DFT-HSE06 run on strontium zirconium osmium oxide (Sr3ZrOsO7) [I4mm] finished: calculated E_g = 0.0 eV
DFT-PBEsol run on CoSc3B2C2 [Imm2], under biaxial strain of +1% in the (010) plane, other dimensions fixed finished: ⟨d_NN⟩ = 1.921 Å, shortest Co–neighbor distance in the first coordination shell = 2.065 Å, maximum first-shell bond length around cobalt = 2.083 Å
DFT (LDA) run on tetradymite-type Sb2SeTe2, uniaxially strained by +3% along [11-20] finished: strain energy per atom = 4.924 meV atom⁻¹, uniaxial tensile stress (negative in compression) = 1.793 GPa
HSE06@PBE run on tin silicide (SnSi5) [C2/m] finished: calculated E_g = 0.8 eV